Computed values

ordered K0.5Na0.5AgC2N2 (P2/m, No. 10), at 2 GPa by r2SCAN (remark: without LO-TO splitting) → top zone-centre optical mode 2213 cm⁻¹
InGa2P3 (C222, No. 21) by PBEsol (remark: without LO-TO splitting) → top zone-centre optical mode 368 cm⁻¹